Calculated properties

β-CoAl, +1.5% shear strain between [001] and [110] by MEAM (force field) → energy relative to the unstrained cell 1.142 meV/atom, shear stress 2.090 GPa
Ca4AsSbO [I4mm, no. 107], +1.6% biaxial strain in the (100) plane by DFT-LDA → energy relative to the unstrained cell 4.423 meV/atom, mean in-plane stress, positive in tension 1.873 GPa
ordered Si0.3Ge0.7 [R3m, no. 160], -1% biaxial strain in the (0001) plane by GAM → energy relative to the unstrained cell 2.966 meV/atom, mean in-plane stress, positive in tension -1.760 GPa
alpha-cristobalite SiO2 [P41212], -0.5% biaxial strain in the (001) plane by MACE-MPA-0 (machine-learned potential) → energy relative to the unstrained cell 0.154 meV/atom, mean in-plane stress, positive in tension -0.310 GPa